vdW-DF-C09 predicts that La2FePdGe4 (Amm2) (spins ferromagnetic) has a computed VBM–CBM gap of 0.0 eV.
DFT-HSE06 gives GaSc5N6 (C2/m, no. 12) (+3% biaxial strain in the (001) plane, other dimensions held) a mean nearest-neighbour distance of 2.260 Å, a minimum first-shell coordination distance d_min of Sc of 2.254 Å and a maximum first-shell bond length around scandium of 2.302 Å.
DFT-HSE06 predicts that RaLi2SiSe4 (I-42m, no. 121) (on the lattice of Li2RaGeSe4) has a computed VBM–CBM gap of 3.0 eV.
DFT-r2SCAN predicts that MoTiGe (Pnma, no. 62) (+2% uniaxial strain along [010], other dimensions held) has an average DOS within approximately ±0.4 eV of the Fermi level of 0.501 states/eV per atom, a strain energy per atom of 4.503 meV per atom and a uniaxial stress (tension positive) of 4.660 GPa.